| formula | case | theory | remark | co-adsorption energy of both molecules before reaction (negative if bound) [eV] | reaction energy (from the separated reactants to the separated products) [eV] | reaction energy (from the separated reactants to the adsorbed products, before desorption) [eV] | desorption energy of the gaseous product [eV] |
|---|---|---|---|---|---|---|---|
| half-SH, half-H terminated Ge(100)-(2×1) surface (one of each per dimer, every SH on the same side of the row) | etch step (*Ge)2(*GeH)Ge(SH) + HF(g) + HF(g) → (*Ge)2GeF(SH) + *GeH2 + HF(g) (HF breaking the Ge-Ge dimer bond, with a second HF as the proton's relay), the site Ge atom begins bonded to S at 2.26 Å and to Ge at 2.45, 2.46, 2.50 Å, 1.28 nm² lateral cell | r2SCAN+rVV10 | not checked against measurements | -1.04 | -0.38 | -0.91 | 0.53 |